{"compound": "trigonal HfZr2S3Se3", "space_group": "P3m1, #156", "method": "HSE", "calculated direct gap Eg,dir [eV]": 2.022, "directional harmonic mean hole mass ⟨1/mh*⟩⁻¹ [m_0]": 0.330}
{"compound": "monoclinic AgZnScSe3", "space_group": "Cm, #8", "system": "lattice parameters set to AgZnGaSe3 values", "method": "HSE", "calculated direct gap Eg,dir [eV]": 2.314}
{"compound": "rhombohedral Sc2ZnSnO6", "space_group": "R3, #146", "system": "uniaxial strain ∥ [0001]: +1%", "method": "evGW0@r2SCAN", "calculated direct gap Eg,dir [eV]": 5.352}
{"compound": "tetragonal LaCuOTe", "space_group": "P4/nmm, #129", "method": "HSE", "calculated direct gap Eg,dir [eV]": 2.310, "measured": "band gap 2.3 eV (ZrCuSiAs type, direct)"}
{"compound": "tetragonal CsIn4I5", "space_group": "I4/m, #87", "method": "r²SCAN", "calculated direct gap Eg,dir [eV]": 2.180}
{"compound": "Ga4AlBN6", "space_group": "R3", "system": "+2% uniaxial strain along [0001], other dimensions held", "method": "r²SCAN", "calculated direct gap Eg,dir [eV]": 2.966}
{"compound": "orthorhombic TiV2O4", "space_group": "Imma, #74", "method": "r²SCAN", "calculated direct gap Eg,dir [eV]": 0.543}
{"compound": "trigonal In3Al3P2Sb4", "space_group": "P3m1, #156", "method": "HSE", "calculated direct gap Eg,dir [eV]": 0.151, "GH [GPa]": 30.27, "E_VRH [GPa]": 77.08, "c11 [GPa]": 99.40, "c12 [GPa]": 39.44, "c13 [GPa]": 28.00}